First-principles data

According to transition-state theory on rev-vdW-DF2//r²SCAN+rVV10, MoCl5 adsorbed on a full inhibitor layer of butyl(dimethylamino)dimethylsilane (bound by SiMe2(nBu)(NMe2) + H* → SiC6H15* + C2H7N; 2.1 per nm²), less one molecule per cell, on amorphous SiO2 with 4.1 OH per nm² (1.45 nm² cell, gas at 10 Pa) (remark: not checked against measurements; one patch of a glass that a learned potential made; the slab has a lower form; with estimated vibrations) has a log10 θ_mol,eq (fractional, non-reactive) at 400 °C of -8.9.